DFT results

r2SCAN predicts that Se_Au at the unstable stacking fault along the 1/6[11-2] slip path on (111) in Au (space group Fm-3m, no. 225) has a Bader charge of Se (on the site nearest the fault plane) of -0.12 e, a distance from Se to its nearest atom (on the site nearest the fault plane) of 2.736 Å, a Bader charge of Se (far from the fault) of -0.12 e, a distance from Se to its nearest atom (far from the fault) of 2.944 Å and a relaxation volume (far from the fault) of 3.9 Å³.